Computed values

## trigonal CaAl2Ge2 [P-3m1], under uniaxial strain of +1.6% in the [0001] direction
LDA results
theoretical band gap: 0.00 eV

## orthorhombic HfSiO4 [Cmmm]
HSE06@PBE results
theoretical band gap: 3.71 eV
measured: HfSiO4 (amorphous): band gap = 6.0 eV